Calculated properties

HfTaPdSb3 (I212121) / vdW-DF2 (remark: doubtful) / ΔE_mix vs. P-4m2 Ta2PdSb3 and P-4m2 Hf2PdSb3 1.430 meV per atom